Calculated properties

Ca2MgIn6 (P6/mmm)
functional: DFT-r2SCAN
states at the Fermi level: 0.40 per eV per atom

intermetallic GdCo3Ga2 (P6/mmm)
functional: DFT-r2SCAN
states at the Fermi level: 0.66 per eV per atom

CuPSe2 (Pnma)
functional: DFT-r2SCAN
states at the Fermi level: 0.34 per eV per atom

SrIr2SiAs (I4mm)
functional: DFT-r2SCAN
states at the Fermi level: 0.28 per eV per atom